Simulation summary

[r²SCAN] TiTaSi (Fddd), (101) surface: surface energy = 2.5 J/m2
[r²SCAN] Zr4Zn2O (C2/m), (20-3) surface: surface energy = 1.7 J/m2